First-principles data

Hg2Zn2S3Se in Pm by mBEEF => calculated largest E_g near the Fermi energy 0.851 eV, calculated occupied-unoccupied gap 0.851 eV